Formula	Space group	Functional	Zero-point shift of the gap, with r2SCAN's phonons [meV]	Shift of the gap at 300 K from the static crystal's, with r2SCAN's phonons [meV]	Change of the gap with temperature near 300 K, with r2SCAN's phonons [meV/K]
orthorhombic CsYCdSe3	#63	r2SCAN's harmonic phonons, and in part a learned potential's expansion of a structure that it relaxed and DFT didn't	-120	-286	-0.732